crystal	symmetry	system	method	result
cubic AlTi7N2	#225	-	PET-MAD-S 1.6 (machine-learned potential)	mean atomic volume 14 Å³/atom
FePd2Ni5	I4/mmm	at 6 GPa	PBEsol	DOS near EF (about ±0.2 eV) 0.907 states/eV per atom; spin polarization P close to the Fermi level -55.36 %; highest spin magnetic moment among all atomic sites 2.787 μB; MAE (positive for easy axis) -0.041 meV/atom; magnetocrystalline anisotropy energy density (positive for an easy axis) -0.576 MJ/m³; local orbital moment on the most magnetic species 0.048 μB
tetragonal Ga4ZnLiCo6	#139	-	HSE06	DOS near EF (about ±0.4 eV) 0.284 states/eV per atom
trigonal Cd2PbSeTe2	#156	2 GPa	TPSSh	computed E_gap 1.1 eV